{"compound": "Nb3SnS8", "space_group": "Cm, monoclinic", "method": "DFT (LDA)", "calculated band gap [eV]": 0.00}
{"compound": "NaVF4", "space_group": "P21/c, monoclinic", "system": "point defect Cl_F (site 3 of 4), 1 in 32", "method": "B3LYP", "calculated gap between filled and empty levels [eV]": 3.209, "net spin moment of the cell [μB]": 16, "largest spin moment on one atom [μB]": 1.629}
{"compound": "BeZn3TeS3", "space_group": "R3m, rhombohedral", "method": "DFT-PBEsol", "longitudinal speed of sound in a polycrystal [km/s]": 5.145, "transverse speed of sound in a polycrystal [km/s]": 2.792, "elastic Debye temperature [K]": 342.5}
{"compound": "Zr2InN", "space_group": "R-3m", "system": "(11-20) surface, 6.5 Å film", "method": "DFT-r2SCAN", "density of states within about 0.2 eV of the Fermi level [states/eV per atom]": 0.549}
{"compound": "RbTl2InBr4", "space_group": "P2/m, monoclinic", "system": "neutral point defect Tl_Br (next to 1 In, 2 Rb and 3 Tl), 32-atom cell", "method": "mBEEF", "calculated gap between filled and empty levels [eV]": 0.000}
{"compound": "PdNiCu", "space_group": "I4mm, tetragonal", "system": "neutral point defect Cu_Ni, 27-atom cell", "method": "DFT-HSE06", "density of states within about 0.4 eV of the Fermi level [states/eV per atom]": 0.275, "spin polarisation near the Fermi level [%]": -9.84, "largest spin moment on one atom [μB]": 1.018}
{"compound": "Fr2Ni3S4", "space_group": "Fmmm", "system": "(110) surface, 7.6 Å film", "method": "HISS", "electron affinity [eV]": 2.88}
{"compound": "Sc2IrPt", "space_group": "Cmmm, orthorhombic", "system": "neutral point defect H_i, 32-atom cell, from the pure elements", "method": "DFT-HSE06", "remark": "doubtful: it includes the strain energy of another functional's geometry", "formation energy [eV]": -0.04}